| Formula | Symmetry | System | Theory | Remark | Result |
|---|---|---|---|---|---|
| CdSn5O6 | Pmm2 | N substituting for O (site 1 of 4), 1 in 12 | r2SCAN+D3(BJ) | - | average DOS within approximately ±0.4 eV of the Fermi level 0.091 states/eV per atom |
| ordered Hf0.5Zr0.5SeTe | P2/m | neutral zirconium-on-hafnium antisite (ZrHf), supercell size: 24 atoms | MS2 | - | average DOS within approximately ±0.4 eV of the Fermi level 0.224 states/eV per atom |
| zincblende Sn0.5Ge0.5 | - | - | DFT-r2SCAN | - | average DOS within approximately ±0.4 eV of the Fermi level 0.036 states/eV per atom; Hill-averaged shear modulus G_H 35.76 GPa; Young's modulus E in the Hill approximation 88.08 GPa; enthalpy of mixing ΔH_mix with respect to pure Fd-3m germanium and Fd-3m tin 30.80 meV per atom; ν (Hill average) 0.232; longitudinal wave velocity of the polycrystalline aggregate 4.306 km s⁻¹ |
| LiTi3S6 | P-3m1 | - | GFN1-xTB (tight binding) | doubtful: it relaxed to a cell whose proportions differ from the given one's by over 8% | average DOS within approximately ±0.4 eV of the Fermi level 0.820 states/eV per atom |